Simulation summary

formula	system	functional	remark	thermochemical onset at 0 K [eV]
gas-phase electron-impact dissociative ionization SiFClI2 + e⁻ → I⁺ + SiFClI + 2e⁻	-	B2GP-PLYP-D3(BJ)//ωB97X-D3(BJ)	not checked against measurements	13.33
gas-phase electron-impact dissociative ionization e + RuI2 → RuI⁺ + I + 2e	-	B2GP-PLYP-D3(BJ)//ωB97X-D3(BJ)	not checked against measurements; includes a large, rough spin-orbit shift	10.51
the gas-phase dissociative electron attachment e⁻ + ZnMe(dmp) → ZnMe + dmp⁻	dmp: 3-dimethylaminopropyl	ωB97M-V//ωB97X-D3(BJ)	not checked against measurements	3.31
the gas-phase dissociative electron attachment e⁻ + AlH2(NH2) → AlH(NH2) + H⁻	-	r2SCAN-D4//ωB97X-D3(BJ)	not checked against measurements	2.79
the gas-phase dissociative ionization e⁻ + Ru(CO)2(PH3) → Ru(CO)(PH3) + CO⁺ + 2 e⁻	-	B2GP-PLYP-D3(BJ)//ωB97X-D3(BJ)	not checked against measurements; a ground state's spin is unsure	16.31
formation of the SiHClBr⁺/F⁻ ion pair in electron collisions with free SiHFClBr molecules	-	r2SCAN-D4//ωB97X-D3(BJ)	not checked against measurements	10.95
gas-phase electron-impact dissociative ionization SiHFBr2 + e⁻ → F⁺ + SiHBr2 + 2e⁻	-	B2GP-PLYP-D3(BJ)//ωB97X-D3(BJ)	not checked against measurements	23.80
gas-phase dissociative ionization e⁻ + LaCl3(NCMe) → LaCl2(NCMe)⁺ + Cl + 2 e⁻	NCMe: acetonitrile	B2GP-PLYP-D3(BJ)//ωB97X-D3(BJ)	not checked against measurements	10.47
gas-phase dissociative electron attachment e⁻ + Si(nBu)Cl3 → SiCl3 + nBu⁻	-	B2GP-PLYP-D3(BJ)//ωB97X-D3(BJ)	not checked against measurements	3.97
gas-phase dissociative ionization e⁻ + RhMe(CO) → RhMe⁺ + CO + 2 e⁻	-	PBE0-D3(BJ)//ωB97X-D3(BJ)	not checked against measurements	10.03
formation of the CF3CHO⁺/H⁻ ion pair in electron collisions with free OCH2CF3 molecules	parent molecule: 2,2,2-trifluoroethoxyl radical	CCSD(T)//ωB97X-D3(BJ)	not checked against measurements	11.43
the gas-phase ion-pair formation e⁻ + Mo(CO)2(N2) → Mo(CO)2⁻ + N2⁺ + e⁻	-	r2SCAN-D4//ωB97X-D3(BJ)	not checked against measurements	15.68
dissociative electron attachment to gas-phase C2F3I yielding CF2CI⁻ + F	parent molecule: trifluoroiodoethylene	CCSD(T)//ωB97X-D3(BJ)	not checked against measurements	2.23
the gas-phase dissociative electron attachment e⁻ + CoF2(NH2) → CoF2 + NH2⁻	-	ωB97M-V//ωB97X-D3(BJ)	not checked against measurements	0.84
gas-phase dissociative electron attachment e⁻ + AlH(OMe)2 → AlH(OMe) + OCH3⁻	-	r2SCAN-D4//ωB97X-D3(BJ)	not checked against measurements	3.22
the gas-phase ion-pair formation e⁻ + W(CO)2(N2) → W(CO)(N2)⁻ + CO⁺ + e⁻	-	ωB97M-V//ωB97X-D3(BJ)	not checked against measurements; spin-contaminated	15.20
gas-phase dissociative ionization e⁻ + TiMeF2 → TiMeF + F⁺ + 2 e⁻	-	ωB97M-V//ωB97X-D3(BJ)	not checked against measurements	23.83
gas-phase ion-pair formation e⁻ + SiH3(StBu) → SiH3⁻ + StBu⁺ (rearranged) + e⁻	-	CCSD(T)//ωB97X-D3(BJ)	not checked against measurements	8.68
gas-phase dissociative ionization e⁻ + SiCl2(NMe3) → SiCl(NMe3) + Cl⁺ + 2 e⁻	-	CCSD(T)//ωB97X-D3(BJ)	not checked against measurements	17.32
the gas-phase dissociative ionization e⁻ + GaBr3(NHMe2) → GaBr2(NHMe2)⁺ + Br + 2 e⁻	-	r2SCAN-D4//ωB97X-D3(BJ)	not checked against measurements	10.19
gas-phase ion-pair formation e⁻ + Ru(PhEt)(chd) → Ru(PhEt)⁻ + chd⁺ + e⁻	PhEt: ethylbenzene, chd: 1,3-cyclohexadiene	ωB97M-V//ωB97X-D3(BJ)	not checked against measurements	11.13
the gas-phase dissociative electron attachment e⁻ + SiH3(dmp) → SiH3⁻ + dmp	dmp: 3-dimethylaminopropyl	CCSD(T)//ωB97X-D3(BJ)	not checked against measurements	2.29
gas-phase dissociative electron attachment e⁻ + Zr(CH2Ph)Cl3 → ZrCl3⁻ + CH2Ph	-	B2GP-PLYP-D3(BJ)//ωB97X-D3(BJ)	not checked against measurements; a ground state's spin is unsure; spin-contaminated	1.70
the gas-phase dissociative ionization e⁻ + Zn(iPr) → Zn⁺ + iPr + 2 e⁻	-	PBE0-D3(BJ)//ωB97X-D3(BJ)	not checked against measurements	9.61
gas-phase ion-pair formation e⁻ + InMe(dmp) → InMe⁻ + dmp⁺ (rearranged) + e⁻	dmp: 3-dimethylaminopropyl	PBE0-D3(BJ)//ωB97X-D3(BJ)	not checked against measurements	6.31
loss of F⁻ from SeF5 on gas-phase electron attachment to leave neutral SeF4	-	PBE0-D3(BJ)//ωB97X-D3(BJ)	not checked against measurements	-1.92
gas-phase dissociative electron attachment e⁻ + As(OEt) → As + OEt⁻	-	r2SCAN-D4//ωB97X-D3(BJ)	not checked against measurements	1.15
gas-phase dissociative electron attachment e⁻ + AlH2(NMe2) → AlH2⁻ + NMe2	-	CCSD(T)//ωB97X-D3(BJ)	not checked against measurements	3.01
gas-phase electron-impact dissociative ionization VH2 + e⁻ → H⁺ + VH + 2e⁻	-	PBE0-D3(BJ)//ωB97X-D3(BJ)	not checked against measurements	15.96
ion-pair dissociation of gaseous WCl into W⁺ and Cl⁻ by electron impact	-	ωB97M-V//ωB97X-D3(BJ)	not checked against measurements; includes a large, rough spin-orbit shift	8.27
gas-phase ion-pair formation e⁻ + Sn(O)Me → SnO⁻ + CH3⁺ + e⁻	-	CCSD(T)//ωB97X-D3(BJ)	not checked against measurements	9.59
gas-phase electron-impact dissociative ionization e + SiHClBrI → SiHClBr⁺ + I + 2e	-	B2GP-PLYP-D3(BJ)//ωB97X-D3(BJ)	not checked against measurements	10.75